Calculated properties

Calculations on an amorphous Al2O3/bixbyite In2O3(001) heterostructure containing a near-interface Sn_In center with extra H (0.9 Å inside the bixbyite In2O3 layer, measured from interface 1) with r2SCAN meta-GGA (remark: one site in one model; this method missed its lab check) yield a r(O-H) at charge +2 of 1.035 angstrom, a harmonic O-H stretch wavenumber, charge state +2 of 2397 cm-1, a fundamental O-H stretch frequency (anharmonic), charge state +2 of 1857 cm-1, a harmonic vibrational frequency of the O-D stretch, charge +2 of 1745 cm-1 and an O-D local vibrational mode (LVM) frequency with anharmonic correction, charge state +2 of 1436 cm-1.